We ran r2SCAN+rVV10 on octafluorocyclobutane adsorbed on Ge(100)-(2×1), with one OH and one H on each dimer, and every OH on the same side of the row (coverage 0.78 per nm², intact) (remark: not checked against measurements) and found that its adsorption energy (negative if bound) is -0.46 eV. When substitutional nitrogen (N_O) near the interface in an amorphous Al₂O₃-on-InGaZnO₄ stack, both layers amorphous (5.2 Å into the amorphous Al2O3 from interface 2, at a site bonded to 3 Al, Fermi level at the VBM of amorphous InGaZnO4, against N2 molecules and O2 molecules) is calculated with HSE06 (remark: one site in one model; not checked against measurements), the formation energy (charge 0) is 5.72 eV and the formation energy (charge -1) is 8.31 eV. We ran PBEsol on HSE06 geometries on the titanium–aluminum complex (Ti_Hf–Al_Hf) in monoclinic HfO₂ (space group P2₁/c) (charge 0, spin 1/2, about C1 symmetry, nucleus: O with 1 Al at 1.85 Å and 2 Hf at 2.03 to 2.13 Å, 2.68 Å from the atom with the most spin) (remark: a lower, rearranged state exists) and found that its isotropic ¹⁷O hyperfine coupling a is -6.27 MHz, its axial ¹⁷O hyperfine coupling b (A∥ = a + 2b) is -11.6 MHz, its quadrupole coupling eQVzz/h of ¹⁷O is -0.86 MHz and its net spin on the atom (in its Voronoi cell) is 0.073 electrons. We ran r2SCAN+rVV10 on a freestanding ZrO₂ membrane with (001) faces and 6 cation layers, derived from the polar oIII polymorph (Pca2_1) (polar axis c, 1×2 cell, with 2 × (OH⁻ added on the positive face and H⁺ added on the negative face), doped with 1 Be for Zr and 1 O vacancy per 53 Å² cell, dopants in the middle layers) (remark: not checked against measurements; includes a rearrangement of a face; sensitive to the arrangement of H; its sign can depend on which middle layer the dopants took) and found that its change on doping in the vacuum-level step (polarization's positive face minus polarization's negative face) is -1.55 eV. We ran optB88-vdW//rev-vdW-DF2 on the decomposition of chemisorbed or physisorbed CH₃N(CH₂)CH₂CH₂N to surface-bound CH₂N(CH₂)CH₂CH₂N and H on Co/Si-terminated CoSi₂(110) (remark: not checked against measurements) and found that its reaction energy (each species adsorbed separately) is 0.39 eV. We ran rev-vdW-DF2//r2SCAN+rVV10 on the reaction SiH2Cl2(g) + H* → SiH2Cl* + HCl(g) (exchange with a surface group; the molecule's Si atom gives one of its own H atoms to the leaving group, and takes the surface's) at a surface Si atom on H-covered 4H-SiC(11-20) (1.07 nm² cell) (remark: not checked against measurements; a lower path may exist) and found that its activation barrier (from the adsorbed state) is 2.51 eV, its transition-state energy (relative to the separated reactants) is 2.19 eV, its reverse barrier (from the adsorbed products) is 1.65 eV and its overall barrier (largest rise from any state to a later one, desorption included) is 2.51 eV. When the reaction Ir(MeCp)(chd)* → Ir(cyclo[C(CH2)CHCHCHCH])(chd)* + H* on Ir(211) precovered with 7.7 NH per nm² (1.82 nm² cell, chd: 1,3-cyclohexadiene) is calculated with RPBE//rev-vdW-DF2, the energy of the transition state relative to the gas-phase reactant is 2.41 eV. When K on B's site in Al7BN8 (space group Cm) (an ordered alloy) is calculated with r2SCAN (remark: this charge state isn't settled), the distance from the K atom to its nearest neighbour, N (charge +4) is 2.41 Å, the displacement of the K atom from the lattice site (charge +4) is 1.06 Å, the distance from the K atom to its nearest neighbour, N (charge -1) is 2.35 Å, the displacement of the K atom from the lattice site (charge -1) is 0.15 Å, the distance from the K atom to its nearest neighbour, N (charge -2) is 2.43 Å and the displacement of the K atom from the lattice site (charge -2) is 0.14 Å. When substitutional selenium on the oxygen site (Se_O) in beta-Ga₂O₃ (on the O site with 3 Ga neighbours at a mean 1.91 Å, net spin 0 μB at charge +2 and 1 μB at charge +1) is calculated with r2SCAN (remark: a lower electronic state was found; one charge is never the lowest (negative U); one vibration describes it poorly; the host also self-traps holes; such barriers missed their lab check, and real ones can be far lower), the classical capture barrier from the configuration-coordinate curves (hole capture at charge +1) is 0.23 eV. When gaseous Co(CO)2(NO)(NCMe) (name: (acetonitrile)dicarbonyl(nitrosyl)cobalt) is calculated with G0W0@ωB97X-D3(BJ)//ωB97X-D3(BJ) (remark: not checked against measurements; spin-contaminated), the binding energy of occupied level 1 (counted from the highest, with levels of like energy grouped) is 7.2 eV, the binding energy of occupied level 2 (counted from the highest, with levels of like energy grouped) is 7.3 eV, the binding energy of occupied level 3 (counted from the highest, with levels of like energy grouped) is 7.3 eV, the binding energy of occupied level 4 (counted from the highest, with levels of like energy grouped) is 8.0 eV, the binding energy of occupied level 5 (counted from the highest, with levels of like energy grouped) is 8.3 eV and the binding energy of occupied level 6 (counted from the highest, with levels of like energy grouped) is 9.1 eV. When the gas-phase dissociative electron attachment e⁻ + Pt(vtms)(CO)2 → Pt(vtms)(CO)⁻ + CO (vtms: vinyltrimethylsilane) is calculated with r2SCAN-D4//ωB97X-D3(BJ) (remark: not checked against measurements), the thermochemical threshold energy at 0 K is 0.49 eV. We ran HSE06 on substitutional boron on the antimony site (B_Sb) in ordered AlSb₀.₅As₀.₅ (space group P4̄m2) (an ordered alloy) (remark: a further charge may be stable) and found that its highest stable charge is 0.00 e and its lowest stable charge is -2 e. When an O atom (of a hydroxyl; neighbours In at 2.23 Å (which has 6 O), In at 2.26 Å (5 O); H at 0.971 Å; 0.97 Å from the defect) at interstitial H (charge +1; as a hydroxyl; nearest metals In at 2.6 Å, In at 2.6 Å, In at 2.8 Å, Ga at 2.8 Å and Ga at 3.0 Å) in amorphous In-Ga oxide (In:Ga = 2:1) (1 eV broadening, energy scale calibrated to ZnO's measured peak) is calculated with r2SCAN with a full core hole (remark: such values missed their lab check; a learned potential made the glass), the onset of the O K-edge absorption (where the cross-section reaches 0.25 Mb) is 532.68 eV, the centroid of the O K-edge absorption (over 528 to 548 eV) is 538.80 eV, the peak energy of the O K-edge absorption (1st of 3 peaks) is 535.1 eV, the peak energy of the O K-edge absorption (2nd of 3 peaks) is 538.7 eV and the peak energy of the O K-edge absorption (3rd of 3 peaks) is 546.1 eV. We ran r2SCAN+rVV10 on interstitial W in Al4Sb3As (space group P-43m) (an ordered alloy) and found that its Bader charge of the W atom (defect charge +2) is -0.04 e, its Bader charge of the W atom (defect charge +1) is -0.35 e and its Bader charge of the W atom (defect charge 0) is -0.67 e. We ran RPBE//rev-vdW-DF2 on the reaction Cu(hfac)2(g) + 2 [Al(CH3)2Cl]2(g) + 21/2 H2(g) → CuAl(s) + Al(hfac)(CH3)2(g) + 2 Al(CH3)Cl2(g) + CH3CCH(g) + C2H4(g) + 4 CH4(g) + 2 H2O(g) + 6 HF(g) (hfac: hexafluoroacetylacetonate) (remark: this method missed its lab check, putting depositions too far uphill) and found that its electronic reaction energy is -7.61 eV, its reaction free energy with each gas at 1 bar (200 °C) is -9.78 eV, its reaction free energy with each gas at 1 bar (300 °C) is -10.50 eV and its reaction free energy with each gas at 1 bar (400 °C) is -11.18 eV. When one HF molecule in amorphous-phase GeSe₂ (at one cell's lowest site, centred 2.86 Å from the nearest atom of the undisturbed glass, closest contact H to Se 2.14 Å) is calculated with rev-vdW-DF2 on r2SCAN+rVV10 geometries (remark: not checked against measurements; a learned potential made the glass), the solution energy (from the free gas, negative if bound) is -0.52 eV. We ran r2SCAN + Kubo-Greenwood on PBEsol geometries on randomly distributed Zn_Al substitutional defects in Al (space group Fm3̄m) (5.8 per 100 lattice sites, atoms at rest, averaged over directions) and found that its residual resistivity is 1.2 μΩ cm and its residual resistivity per defect concentration is 0.21 μΩ cm per % of sites. We ran CCSD(T)//ωB97X-D3(BJ) on the reaction Fe(CO)₃(NH₃)(g) + e⁻ → Fe(CO)₂(NH₃)⁺(g) + CO(g) + 2e⁻ (remark: not checked against measurements; a large triples correction; spin-contaminated) and found that its thermochemical threshold energy at 0 K is 7.77 eV. We ran r2SCAN+rVV10 on the reaction Ta-N + H2 → Ta-H + H-N of one molecule with one Ta-N bond in amorphous Ta3N5 (at one 2.18 Å bond picked as typical, with the attacked Ta bonded to 6 N, and the leaving N to 3 Ta at angles of 92° and 95° to the bond, at the transition state) (remark: a learned potential made the glass; the attacked bond doesn't fully break) and found that its Bader charge of the attacked Ta is 2.53 e, its Bader charge of the leaving N is -1.45 e, its Bader charge of the molecule's attacking H is -0.38 e and its Bader charge of the transferred H is 0.25 e. When the hafnium–germanium complex (Hf_Si–Ge_Si) in beta-N₄Si₃ (charge -1, spin 1/2, about C1 symmetry, nucleus: Si with 4 N at 1.68 to 1.78 Å, 2.89 Å from the atom with the most spin, the lower in isotropic coupling's size of 2 such) is calculated with r2SCAN on HSE06 geometries (remark: this charge is never the stable one), the net spin on the atom (in its Voronoi cell) is 0.108 electrons. We ran r2SCAN+rVV10 on cubic zinc-blende AlN with 8.33% of the cations substituted by B and 8.33% by La (stress-free, one quasi-random Al40B4La4N48 cell) (remark: not checked against measurements) and found that its lattice constant a is 4.421 Å. When Cr on Ti's site in tetragonal SrTiO3 (space group I4/mcm) (net spin 0 μB at charge +2 and 1 μB at charge +1) is calculated with r2SCAN + one-dimensional multiphonon theory with HSE06 coupling (remark: the same atoms are lower as another defect; depends on the cell's size; may include a distortion of the host itself; other routes probably dominate; such values missed their lab check badly, and real capture can be far faster), the direct multiphonon capture cross-section at 300 K (hole capture at charge +1) is 9.5e-18 cm². We ran rev-vdW-DF2 on the band of the antisymmetric C-H stretch of CH3 bonded to C (4 modes per cell) at the reacting site before the step O-AlMe(OiPr)* + H2O → O-Al(OH)(OiPr)* + CH4 (earlier: AlMe2(OiPr) monomer binds at O-H and loses Me as CH4) on amorphous InGaZnO4 with 6.9 OH per nm² (1.2 nm² cell) (remark: one small patch, and a learned potential made the glass) and found that its mean length of the stretching bonds is 1.102 Å. When a •Si≡O_3 centre near the Si(001)/SiO₂ interface (model 4) (3.3 Å into the amorphous SiO2 from interface 1, total charge +1, reaction: Si-H + H on an anion → bare Si + H2) is calculated with r2SCAN (remark: one path at one site in one model; the same calculation in HSE06 missed its lab check), the forward barrier is 0.91 eV, the reverse barrier is 0.17 eV and the reaction energy (final less initial state) is 0.74 eV.